{"compound": "Sc4NbRh5", "space_group": "P4/mmm, #123", "method": "r²SCAN", "spectral position of the reflectivity minimum [nm]": 430, "reflectance R(λ_dip) [%]": 34}
{"compound": "Nb4SnB3", "space_group": "P63/mmc, #194", "method": "r²SCAN", "spectral position of the reflectivity minimum [nm]": 700, "reflectance R(λ_dip) [%]": 46}
{"compound": "NdCuSb2", "space_group": "P4/nmm, #129", "method": "r²SCAN", "spectral position of the reflectivity minimum [nm]": 490, "reflectance R(λ_dip) [%]": 45}
{"compound": "LiPdCd2", "space_group": "Fm-3m", "method": "r²SCAN", "spectral position of the reflectivity minimum [nm]": 420, "reflectance R(λ_dip) [%]": 40}
{"compound": "LaRh2SnGe", "space_group": "P4/nmm, #129", "method": "r²SCAN", "spectral position of the reflectivity minimum [nm]": 480, "reflectance R(λ_dip) [%]": 41}
{"compound": "V2FeNi", "space_group": "P4/mmm, #123", "method": "r²SCAN", "spectral position of the reflectivity minimum [nm]": 390, "reflectance R(λ_dip) [%]": 50}
{"compound": "YNi3ZnB", "space_group": "P6/mmm", "method": "r²SCAN", "spectral position of the reflectivity minimum [nm]": 440, "reflectance R(λ_dip) [%]": 40}
{"compound": "NbCoRu", "space_group": "P63/mmc, #194", "method": "r²SCAN", "spectral position of the reflectivity minimum [nm]": 470, "reflectance R(λ_dip) [%]": 57}
{"compound": "La2Au4SnBi", "space_group": "P-3m1, #164", "method": "r²SCAN", "spectral position of the reflectivity minimum [nm]": 530, "reflectance R(λ_dip) [%]": 45}
{"compound": "Ti4Pd5Zn", "space_group": "P4/mmm, #123", "method": "r²SCAN", "spectral position of the reflectivity minimum [nm]": 420, "reflectance R(λ_dip) [%]": 45}
{"compound": "SrCuSi2", "space_group": "P21/m, #11", "method": "r²SCAN", "spectral position of the reflectivity minimum [nm]": 580, "reflectance R(λ_dip) [%]": 43}
{"compound": "PdBiAs2", "space_group": "C2/m, #12", "method": "r²SCAN", "spectral position of the reflectivity minimum [nm]": 650, "reflectance R(λ_dip) [%]": 55}
{"compound": "MgRuP", "space_group": "Pnma", "method": "r²SCAN", "spectral position of the reflectivity minimum [nm]": 540, "reflectance R(λ_dip) [%]": 42}
{"compound": "ZnSc4N3", "space_group": "P63/mmc, #194", "method": "r²SCAN", "spectral position of the reflectivity minimum [nm]": 570, "reflectance R(λ_dip) [%]": 20}
{"compound": "LaNi2Ir", "space_group": "R-3m", "method": "r²SCAN", "spectral position of the reflectivity minimum [nm]": 390, "reflectance R(λ_dip) [%]": 51}
{"compound": "Mg3Pt2Al", "space_group": "Fd-3m, #227", "method": "r²SCAN", "spectral position of the reflectivity minimum [nm]": 410, "reflectance R(λ_dip) [%]": 51}